Computed values

compound	space group	system	theory	mean surface energy γ [J/m^2]	mean tensile surface stress averaged over in-plane directions [N/m]
Ag2Al2TeSe3	C2	(001) surface, ending in Se over Al and, on the other side, ending in Ag over Te	r2SCAN+rVV10	0.47	0.3
Sr4Ca3Sn3N2	Cmmm, No. 65	(001)-oriented surface, outermost layer Sr2Sn3, subsurface Sr2Ca3N2 and, on the other side, outermost layer Sr2Ca3N2, subsurface Sr2Sn3	DFT (r2SCAN)	0.82	0.5
In7AlSb8	F-43m	(110) surface, ending in In3AlSb4 over In4Sb4 and, on the other side, ending in In4Sb4 over In3AlSb4	r2SCAN+rVV10	0.57	0.5
ScCuSi	P-62m, No. 189	(10-10)-oriented surface, outermost layer Cu, subsurface Si and, on the other side, outermost layer ScCuSi, subsurface Cu	DFT (r2SCAN)	1.90	0.8
Sr4Pd5P5	Cmcm, No. 63	(001)-oriented surface, outermost layer Sr3Pd (out of Sr4Pd), subsurface Pd4P5 and, on the other side, outermost layer Sr (out of Sr4Pd), subsurface Pd4P5, Sr4Pd and Pd4P5	DFT (r2SCAN)	1.19	0.8
PtP2O7	P21/c	(010) surface, ending in half a plane of Pt over O	DFT (r2SCAN)	1.23	-0.2
Hf5Si3	P6_3/mcm, No. 193	(0001)-oriented surface, outermost layer Hf3Si3, subsurface 2 Hf and, on the other side, outermost layer 2 Hf, subsurface Hf3Si3	DFT (r2SCAN)	2.05	2.1
Fe2Al3	I4/mmm, No. 139	(101)-oriented surface, outermost layer a half-occupied layer of Al, subsurface Al and Al and, on the other side, outermost layer a half-occupied layer of Al, subsurface Fe	DFT (r2SCAN)	2.05	1.1
ordered Hg0.5Cd0.5Te	Cm, No. 8	(30-1)-oriented surface, outermost layer HgCdTe2, subsurface HgCdTe2	r2SCAN+rVV10	0.31	0.3
LaPdAl4	Cmcm, No. 63	(010)-oriented surface, outermost layer 2 Al, subsurface Al and, on the other side, outermost layer Al, subsurface La	DFT (r2SCAN)	1.25	0.2
Sr5V3O12(O2)	P6_3/m, No. 176	(10-11)-oriented surface, outermost layer 2 O (out of 3 O), subsurface a half-occupied layer of Sr, O, 2 O (out of 3 O) and SrVO and, on the other side, outermost layer O (out of 3 O), subsurface a half-occupied layer of Sr, O, O (out of 3 O) and SrVO	DFT (r2SCAN)	0.71	0.3
FePt4	I4/m, No. 87	(110)-oriented surface, outermost layer Fe, subsurface Pt and, on the other side, outermost layer Pt, subsurface Pt and Pt	DFT (r2SCAN)	2.08	2.7
FeOTe	Pmma, No. 51	(010)-oriented surface, outermost layer Te, subsurface FeO and, on the other side, outermost layer FeO, subsurface Te	r2SCAN+rVV10	0.49	0.9
CaNiAl6	P4/mmm, No. 123	(100)-oriented surface, outermost layer 4 Al, subsurface CaNiAl2 and, on the other side, outermost layer CaNiAl2, subsurface 4 Al	DFT (r2SCAN)	1.21	1.1
ZnGeAsP	I2_12_12_1, No. 24	(011)-oriented surface, outermost layer a half-occupied layer of Zn, subsurface As and, on the other side, outermost layer a half-occupied layer of Zn, subsurface P	DFT (r2SCAN)	0.97	0.7
ZrRhGa	P-62m, No. 189	(10-10)-oriented surface, outermost layer a half-occupied layer of Ga, subsurface Rh and, on the other side, outermost layer a half-occupied layer of Ga, subsurface ZrRhGa	DFT (r2SCAN)	1.94	1.2